GeSi₂O₆ (C2) / PBEsol / atomic volume: 13.1 Å^3/atom